Cu2GeSe3 (P31m), neutral Cu vacancy (site 2 of 2), 36-atom cell; HSE06; density of states within about 0.4 eV of the Fermi level: 0.222 states/eV per atom
AuCuIn4 (P4/mmm, tetragonal), neutral Au monovacancy (V_Au), 24-atom cell; vdW-DF2; density of states within about 0.4 eV of the Fermi level: 0.379 states/eV per atom
NbPd6Zn (P4/mmm, tetragonal), neutral Nb antisite on the Zn site (Nb_Zn), 32-atom cell; r²SCAN; density of states within about 0.4 eV of the Fermi level: 0.321 states/eV per atom
CuCr5Se8 (I-4m2, tetragonal), Zn on the Cr site (Zn_Cr) (4-fold site), 1 in 10; LDA; density of states within about 0.4 eV of the Fermi level: 0.332 states/eV per atom; spin polarisation near the Fermi level: 70.85 %; net spin moment of the cell: 25.97 μB; largest spin moment on one atom: 3.180 μB
Sc2CoAl8 (P4/mmm, tetragonal), Nb on the Sc site (Nb_Sc), 1 in 8; HSE06; density of states within about 0.4 eV of the Fermi level: 0.259 states/eV per atom
Hf2S2SeTe (P1, triclinic), N on the S site (N_S) (site 2 of 4), 1 in 8; HISS; density of states within about 0.4 eV of the Fermi level: 0.166 states/eV per atom
hexagonal GaTe, Pd on the Ga site (Pd_Ga), 1 in 16; rVV10; density of states within about 0.4 eV of the Fermi level: 0.171 states/eV per atom
Ni2Se3(0001) slab (R-3c, rhombohedral), 5.2 Å film; r²SCAN; density of states within about 0.4 eV of the Fermi level: 0.598 states/eV per atom; spin polarisation near the Fermi level: -27.99 %; largest spin moment on one atom: 0.963 μB
SrIrZn2 (R3m), Ba substituting for Sr, 1 in 8; r²SCAN (remark: doubtful); density of states within about 0.4 eV of the Fermi level: 0.432 states/eV per atom
ZrPd6Si4 (P-6m2, hexagonal), In on the Pd site (In_Pd) (4-fold site), 1 in 18; optPBE-vdW; density of states within about 0.4 eV of the Fermi level: 0.386 states/eV per atom
In7N3P3As (Cm, monoclinic); HSE06; density of states within about 0.4 eV of the Fermi level: 0.028 states/eV per atom
Si4CGe3 (Pmm2), Pb substituting for Si (site 8 of 8), 12.5% Pb; LDA; density of states within about 0.4 eV of the Fermi level: 0.142 states/eV per atom
TaSnS3Se (P3m1, trigonal), neutral S monovacancy (V_S) (site 2 of 3), 24-atom cell; r2SCAN+D3(BJ) (remark: doubtful); density of states within about 0.4 eV of the Fermi level: 0.294 states/eV per atom
URhGa (P-62m, hexagonal), Pb on the Ga site (Pb_Ga), 11.1% Pb; HSEsol; density of states within about 0.4 eV of the Fermi level: 0.490 states/eV per atom; spin polarisation near the Fermi level: 4.68 %; net spin moment of the cell: 20.39 μB; largest spin moment on one atom: 2.011 μB
Mg2Ni3B (R-3m, rhombohedral), neutral Mg antisite on the Ni site (Mg_Ni), 24-atom cell; mBEEF; density of states within about 0.4 eV of the Fermi level: 0.400 states/eV per atom
Rh5Ga2Ge (Pbam, orthorhombic); r2SCAN+rVV10; density of states within about 0.4 eV of the Fermi level: 0.522 states/eV per atom